Simulation summary

## CdMg₅S₆ (No. 156)
HSE06 results
bulk modulus B: 60 GPa

## MgCdCu₃Ga (No. 186)
PBEsol results
bulk modulus B: 110 GPa

## MgVS₂ (No. 12)
PBEsol results
bulk modulus B: 92 GPa

## TaVN₂ (No. 164)
MACE-MPA-0 (machine-learned potential) results
bulk modulus B: 312 GPa

## Sc₈B₂N₂Se₃S (No. 12)
PET-OMAD-S (machine-learned potential) results
bulk modulus B: 113 GPa

## In₄AlNSb₄ (No. 160)
PET-OMAD-S (machine-learned potential) results
bulk modulus B: 47 GPa

## V₈FeCoZn₂ (No. 139)
PET-OMat-S (machine-learned potential) results
bulk modulus B: 167 GPa

## Nb₄GaC₂As (No. 187)
PET-OMAD-S (machine-learned potential) results
bulk modulus B: 180 GPa